DFT results

| Compound | Symmetry | System | Method | Remark | Result |
|---|---|---|---|---|---|
| ordered Ga0.8Al0.2Sb | Cm | +1.6% biaxial strain in (11-20), no Poisson relaxation | r2SCAN | - | E(ε) − E(0) 5.695 meV per atom; average of the two in-plane principal stresses (tension taken as positive) 1.980 GPa |
| Ag2CdGeS3Te | P1 | - | HSE06 | - | density 5.123 g/cm^3; nearest-neighbor distance averaged over all atoms 2.397 Å; a-axis lattice constant 7.120 Å; length of lattice vector b 7.274 Å; cell parameter along the c axis 8.241 Å |
| NaSrRhF6 | P312 | +0.8% isotropic strain within the (0001) plane | TASK | - | calculated energy gap 2.81 eV |
| Sr4In5La | P4/mmm | - | r2SCAN | - | formation energy from the elements -0.56 eV atom⁻¹ |
| AgCuIn4 | C2/m | - | PET-OMat-S (machine-learned potential) | without LO-TO splitting | top zone-centre optical mode 142 cm-1 |
| CrPt4 | I4/m | - | SevenNet-l3i5 (machine-learned potential) | not the ground state | volume 15.1 Å^3/atom |
| C2H6IP | Pbca | - | PET-OMAD-S+D3(BJ) (machine-learned potential) | - | formation energy from the elements -0.21 eV atom⁻¹ |
| ordered Mg0.25Cd0.5Hg0.25S | I-42m | +1.6% [100] uniaxial strain, lateral dimensions fixed | PBEsol | - | energy at which optical absorption first reaches 10 per micrometre 2.566 eV; power reflection coefficient at 589 nm 22.52 %; n(589 nm) 2.768; optical constant k at λ = 589 nm 0.303; n(193 nm) 2.108; optical constant k at λ = 193 nm 1.480 |